Computed values

wurtzite GaN with Mg on 18.8% of the cation sites and compensating vacancies on 6.25% of the N sites, no applied stress, one SQS realization with cell contents Ga₃₉Mg₉N₄₅ | r²SCAN+rVV10 (remark: not checked against measurements) | static k value perpendicular to the c-axis at fixed strain 9.70 | ε_33^S (static) 10.68